sodium thorium plutonium telluride (Na2ThPuTe4) (P2/m) by r2SCAN+rVV10 -> calculated band gap with SOC 0.00 eV
Cs2ZrSb2 (Ibam) by r2SCAN+rVV10 -> absolute value of the nuclear quadrupole coupling constant of zirconium 31.9 MHz, position of the highest-frequency peak in the zirconium NQR spectrum 9.56 MHz, EFG tensor eigenvalue Vzz for Sb 14.8 ×10²¹ V/m², EFG asymmetry (Sb) 0.25, absolute value of the nuclear quadrupole coupling constant of antimony 194 MHz, position of the highest-frequency peak in the antimony NQR spectrum 57.6 MHz
Sc2Mg2Pd (I4/mmm) by DFT (r2SCAN) -> L* (CIELAB colour) 80, color coordinate a* 4, yellowness (b*) 10, C* (CIELAB color) 11
Sr-Pd-Pt-Sn compound Sr2PdPtSn4 (Amm2) by DFT (r2SCAN) -> stiffness coefficient c11 93.9 GPa, stiffness coefficient c12 67.5 GPa, stiffness coefficient c13 31.1 GPa, stiffness coefficient c22 119 GPa, stiffness coefficient c23 40.2 GPa, stiffness coefficient c33 67.9 GPa
ScCrO2Cl2 (Pmm2) by hybrid DFT (HSE06) -> largest magnitude of the magnetisation integrated over one Cr-centred atomic sphere 2.51 Bohr magnetons
Co-Ru compound Co3Ru (P6_3/mmc) by DFT (r2SCAN) -> bare conduction-electron plasma energy Ep 4.56 eV, lowest principal unscreened plasma frequency 4.44 eV, LSPR quality factor −ε′/ε″ (λ = 633 nm) 0.17, opaque-surface solar absorptance α_sol 33 %, visible light transmission (VLT) through a 10 nm film 12 %, spectral width of the indefinite-permittivity range 0.00 eV
cesium terbium sulfide (CsTbS2) (P6_3/mmc) by r2SCAN+rVV10 -> absolute value of the nuclear quadrupole coupling constant of sulfur 0.274 MHz, position of the highest-frequency peak in the sulfur NQR spectrum 0.137 MHz
Sc2RhPt5 (Pbam) by DFT (r2SCAN) -> 3d orbital population per Sc atom (occupied states) 1.9, EF-referenced center of mass of the occupied Sc 3d partial DOS -2.97 eV, 4d orbital population per Rh atom (occupied states) 8.3, EF-referenced center of mass of the occupied Rh 4d partial DOS -2.34 eV, 5d orbital population per Pt atom (occupied states) 8.9, EF-referenced center of mass of the occupied Pt 5d partial DOS -3.47 eV